Calculated properties

- ZrAs2O5 (P21/c): r²SCAN+rVV10 net moment 0.00 μB/atom
- Sc2Zn2O5 (Pnma, no. 62): DFT (r2SCAN) net moment 0.00 μB/atom
- BiIn5Se (P-1, no. 2): r²SCAN+rVV10 net moment 0.00 μB/atom
- Pd4Mn2As (P-4m2, no. 115): DFT (r2SCAN) net moment 0.00 μB/atom